DFT results

At the vdW-DF2 level, tBuSH adsorbed on bare Cu(111) (adsorbed without dissociation, 1.14/nm²) shows a shortest bond from adsorbate S to surface Cu of 2.59 Å.